Simulation summary

r2SCAN+rVV10 gives zinc blende-structured SiC(110) covered by RuAl(110) (remark: this method failed its lab check) a work of separation of 3.79 J/m², a Wad (capped at 2γ_metal) of 3.79 J/m² and a contact angle (CA) of 66 deg.
r2SCAN+rVV10 gives La2SiO5(−101) covered by Cr(110) (remark: this method failed a lab check: a work of adhesion's change between two substrates) a work of separation of 1.50 J/m², a Wad (capped at 2γ_metal) of 1.50 J/m² and a contact angle (CA) of 121 deg.
r2SCAN+rVV10 gives cubic BAs(111)B/rhombohedral NaErS2(0001) a work of separation of 0.36 J/m² and a d_min (film–substrate) of 2.83 Å.
r2SCAN+rVV10 predicts that Pd(001) on C(001) (diamond structure) (remark: this method failed its lab check) has a work of separation of 3.46 J/m², a Wad (capped at 2γ_metal) of 3.46 J/m² and a contact angle (CA) of 49 deg. Measurements on Pd on C (graphite) find a work of adhesion of 2.5 J/m² (1833 K, liquid metal, contact angle).